Computed values

crystal; symmetry; method; excess of the smallest direct bandgap over the fundamental bandgap at the DD-r2SCANH level [eV]
ScOCl; R-3m; DD-r2SCANH; 0.85
RbTaB6O12; R-3c; DD-r2SCANH with spin-orbit coupling; 0.00
Bi2O3; C2/m; DD-r2SCANH with spin-orbit coupling; 0.40
BaPb4S5; I4/m; DD-r2SCANH with spin-orbit coupling; 0.02
Sr3Ga2Se6; C2/c; DD-r2SCANH with spin-orbit coupling; 0.00
PbC4O4; P4/mmm; DD-r2SCANH with spin-orbit coupling; 0.04
Ca3GeTe4; R3m; DD-r2SCANH with spin-orbit coupling; 0.00
ScAlCO; R-3m; DD-r2SCANH; 1.05